DFT results

* CsInSe2 in I-4m2: r2SCAN+rVV10 ΔEf -1.1 eV per atom
* CuAlP4 in P43: HSE06 theoretical direct gap Eg^dir 1.81 eV